SrGaH₅ (space group Pnma, no. 62) by DFT-r2SCAN => density 3.06 g/cm³, energy above competing phases 25 meV/atom, cohesive energy 2.63 eV/atom
CuMg3O4 (space group I4/mmm) by DFT-r2SCAN => density 4.51 g/cm³, energy above competing phases 44 meV/atom, cohesive energy 4.93 eV/atom
Mg₃MoO₆ (space group R3, no. 146) by vdW-DF-cx => density 4.16 g/cm³, energy above competing phases 24 meV/atom
Pd2Sn (space group Pnma), no spin by DFT-r2SCAN => density 10.73 g/cm³, cohesive energy 4.33 eV/atom, states at Fermi level 0.272 per eV per atom; vs measured: Pd2Sn (paolovite, Pnma): density = 11.08 g/cm³ (calculated from cell, X-ray)
TiV₂ (space group I4/mmm, no. 139) by r2SCAN+rVV10 => density 5.44 g/cm³, energy above competing phases -7 meV/atom, cohesive energy 4.94 eV/atom, states at Fermi level 1.02 per eV per atom
Co₂NiGe₂ (space group Pmma, no. 51) by DFT-r2SCAN => density 8.71 g/cm³, energy above competing phases 29 meV/atom, cohesive energy 4.49 eV/atom, states at Fermi level 0.46 per eV per atom
La₂Ni₄CuGe₃ (space group P4̄m2, no. 115) by DFT-r2SCAN => density 7.85 g/cm³, energy above competing phases 2 meV/atom, cohesive energy 4.78 eV/atom, states at Fermi level 0.67 per eV per atom
L12 Cu₃Al by revTPSS => density 7.57 g/cm³, states at Fermi level 0.30 per eV per atom
Na₂Cu₄S₃ (space group C2/m, no. 12) by DFT-r2SCAN => density 4.48 g/cm³, energy above competing phases 19 meV/atom, cohesive energy 3.58 eV/atom; vs measured: density = 4.45 g/cm³ (Ag4K2S3 type, single crystal, directly measured density)
Cu₂SnBr₆ (space group R3̄, no. 148) by r2SCAN+rVV10 => density 5.01 g/cm³, energy above competing phases 13 meV/atom, cohesive energy 2.86 eV/atom
Ac₆IrO₁₂ (space group R3̄, no. 148) by DFT-r2SCAN => density 8.66 g/cm³, energy above competing phases 9 meV/atom, cohesive energy 6.34 eV/atom
TlCuHf2Se5 (space group Cmcm) by r2SCAN+rVV10 => density 7.67 g/cm³, energy above competing phases -3 meV/atom, cohesive energy 4.89 eV/atom
BaCaMoF₇ (space group P2₁/c, no. 14) by r2SCAN+U => density 4.47 g/cm³, energy above competing phases 27 meV/atom
Zr₃C₂ (space group C2/m, no. 12), NSP calculation by DFT-r2SCAN => density 6.30 g/cm³, cohesive energy 7.27 eV/atom, states at Fermi level 0.403 per eV per atom
Hf₆AlN (space group R3̄, no. 148) by DFT-r2SCAN => density 12.09 g/cm³, energy above competing phases 102 meV/atom, cohesive energy 6.38 eV/atom, states at Fermi level 0.76 per eV per atom
HfTi₂N₃ (space group C2/m, no. 12) by DFT-r2SCAN => density 8.50 g/cm³, energy above competing phases 26 meV/atom, cohesive energy 6.92 eV/atom, states at Fermi level 0.36 per eV per atom
Ta₃C₂ (space group P3̄m1, no. 164) by DFT-r2SCAN => density 14.75 g/cm³, energy above competing phases 24 meV/atom, cohesive energy 8.51 eV/atom, states at Fermi level 0.27 per eV per atom
calcite-type FeBO₃ (space group R3̄c, no. 167) by r2SCAN+U+rVV10 => density 4.26 g/cm³, energy above competing phases -24 meV/atom; vs measured: density = 4.28 g/cm³ (trigonal, 298 K, X-ray density)
Pt₃Te₂ (space group R32, no. 155) by DFT-r2SCAN => density 13.12 g/cm³, energy above competing phases 42 meV/atom, cohesive energy 4.58 eV/atom, states at Fermi level 0.31 per eV per atom
HfO₂ (space group P4₂/nmc, no. 137) by DFT-r2SCAN => density 10.58 g/cm³, energy above competing phases 49 meV/atom, cohesive energy 7.80 eV/atom; vs measured: HfO2 (monoclinic, P21/c): cohesive energy = 7.81 eV per atom (atomization enthalpy at 298 K, thermochemical cycle); HfO2 (phase not stated): density = 10.108 g/cm³ (X-ray diffraction)
Ag₃Au₂Sn (space group Fddd, no. 70) by DFT-r2SCAN => density 12.66 g/cm³, energy above competing phases 49 meV/atom, cohesive energy 3.15 eV/atom, states at Fermi level 0.26 per eV per atom
B1 ScAs by DFT-PBEsol => density 5.03 g/cm³, energy above competing phases -304 meV/atom, states at Fermi level 0.14 per eV per atom
Ba₃SrNb₂O₉ (space group P6₃/m, no. 176) by DFT-r2SCAN => density 5.56 g/cm³, energy above competing phases -28 meV/atom, cohesive energy 6.27 eV/atom
Tm₄GeSe₃ (space group I4/mmm, no. 139) by r2SCAN+rVV10 => density 9.01 g/cm³, energy above competing phases -7 meV/atom, states at Fermi level 0.30 per eV per atom
Ag₃Ge₅P₆ (space group I4̄3m, no. 217) by DFT-r2SCAN => density 5.21 g/cm³, energy above competing phases -12 meV/atom, cohesive energy 3.50 eV/atom
CeZnSbO (space group P4/nmm, no. 129) by r2SCAN+rVV10 => density 6.92 g/cm³, energy above competing phases -32 meV/atom, cohesive energy 4.80 eV/atom, states at Fermi level 0.06 per eV per atom
Nd₂NiRu (space group P2₁/m, no. 11) by DFT-r2SCAN => density 8.28 g/cm³, energy above competing phases 15 meV/atom, states at Fermi level 0.44 per eV per atom
HfZrC2 (space group P4/nmm) by DFT-r2SCAN => density 9.54 g/cm³, energy above competing phases 4 meV/atom, cohesive energy 7.86 eV/atom, states at Fermi level 0.13 per eV per atom
ScNbGe (space group I4/mmm, no. 139) by DFT-r2SCAN => density 6.18 g/cm³, energy above competing phases 20 meV/atom, cohesive energy 5.48 eV/atom, states at Fermi level 0.74 per eV per atom
Gd3InO (space group Pm-3m) by DFT-r2SCAN => density 8.85 g/cm³, energy above competing phases 1 meV/atom, cohesive energy 4.99 eV/atom, states at Fermi level 0.41 per eV per atom
Sn5Te6 (space group R-3m) by r2SCAN+rVV10 => density 6.45 g/cm³, energy above competing phases -2 meV/atom, cohesive energy 3.21 eV/atom, states at Fermi level 0.42 per eV per atom
Sc₂VRe₃ (space group R3̄m, no. 166) by DFT-r2SCAN => density 11.46 g/cm³, energy above competing phases -7 meV/atom, cohesive energy 6.24 eV/atom, states at Fermi level 0.58 per eV per atom